Crystal; Space group; Case; Theory; Remark; Result
tetragonal As2Mg3O2Sn2; I4/mmm, No. 139; -; MACE-MPA-0 (machine-learned potential); without LO-TO splitting; highest zone-center phonon frequency 445 cm⁻¹
monoclinic Cu-In compound Cu7In3; C2, No. 5; -2% uniaxial strain along [010]; DFT-PBE; -; "density of states within about 0.2 eV of the Fermi level 0.269 states/eV per atom; energy relative to the unstrained cell 2.182 meV/atom"